Simulation summary

| formula | symmetry | case | method | result |
|---|---|---|---|---|
| alpha-GaPO4 | P3121 | electrons | r2SCAN + spin-orbit coupling | Seebeck coefficient (1e+18 cm⁻³ doping, 900 K) -548 μV K⁻¹; Seebeck coefficient (1e+19 cm⁻³ doping, 900 K) -351 μV K⁻¹; Seebeck coefficient (1e+20 cm⁻³ doping, 900 K) -166 μV K⁻¹ |
| hexagonal Hf-Be compound HfBe5 | No. 191 | holes | HSE06 + spin-orbit coupling | Seebeck coefficient (1e+18 cm⁻³ doping, 900 K) 19 μV K⁻¹; Seebeck coefficient (1e+19 cm⁻³ doping, 900 K) 19 μV K⁻¹; Seebeck coefficient (1e+20 cm⁻³ doping, 900 K) 19 μV K⁻¹; Seebeck coefficient (1e+21 cm⁻³ doping, 900 K) 21 μV K⁻¹ |
| vimsite (CaB2O6H4) | - | holes | HSE06 + spin-orbit coupling | Seebeck coefficient (1e+18 cm⁻³ doping, 900 K) 830 μV K⁻¹; Seebeck coefficient (1e+19 cm⁻³ doping, 900 K) 631 μV K⁻¹; Seebeck coefficient (1e+20 cm⁻³ doping, 900 K) 433 μV K⁻¹; Seebeck coefficient (1e+21 cm⁻³ doping, 900 K) 236 μV K⁻¹ |
| monoclinic AuBS2 | No. 15 | n-type carriers | r2SCAN + spin-orbit coupling | Seebeck coefficient (1e+18 cm⁻³ doping, 900 K) -762 μV K⁻¹; Seebeck coefficient (1e+19 cm⁻³ doping, 900 K) -564 μV K⁻¹; Seebeck coefficient (1e+20 cm⁻³ doping, 900 K) -366 μV K⁻¹; Seebeck coefficient (1e+21 cm⁻³ doping, 900 K) -169 μV K⁻¹ |
| trigonal CdSb2O6 | No. 162 | holes | r2SCAN + spin-orbit coupling | Seebeck coefficient (1e+18 cm⁻³ doping, 900 K) 915 μV K⁻¹; Seebeck coefficient (1e+19 cm⁻³ doping, 900 K) 716 μV K⁻¹; Seebeck coefficient (1e+20 cm⁻³ doping, 900 K) 518 μV K⁻¹; Seebeck coefficient (1e+21 cm⁻³ doping, 900 K) 321 μV K⁻¹ |
| tetragonal platinum indium phosphide Pt5InP | No. 123 | n-type carriers | HSE06 + spin-orbit coupling | Seebeck coefficient (1e+18 cm⁻³ doping, 900 K) -3 μV K⁻¹; Seebeck coefficient (1e+19 cm⁻³ doping, 900 K) -3 μV K⁻¹; Seebeck coefficient (1e+20 cm⁻³ doping, 900 K) -4 μV K⁻¹; Seebeck coefficient (1e+21 cm⁻³ doping, 900 K) -13 μV K⁻¹ |
| pseudowollastonite-type BaGeO3 | No. 15 | n-type carriers | HSE06 + spin-orbit coupling | Seebeck coefficient (1e+18 cm⁻³ doping, 900 K) -535 μV K⁻¹; Seebeck coefficient (1e+19 cm⁻³ doping, 900 K) -338 μV K⁻¹; Seebeck coefficient (1e+20 cm⁻³ doping, 900 K) -156 μV K⁻¹ |
| sulvanite-type TaCu3S4 | - | holes | HSE06 + spin-orbit coupling | Seebeck coefficient (1e+18 cm⁻³ doping, 900 K) 745 μV K⁻¹; Seebeck coefficient (1e+19 cm⁻³ doping, 900 K) 547 μV K⁻¹; Seebeck coefficient (1e+20 cm⁻³ doping, 900 K) 350 μV K⁻¹; Seebeck coefficient (1e+21 cm⁻³ doping, 900 K) 165 μV K⁻¹ |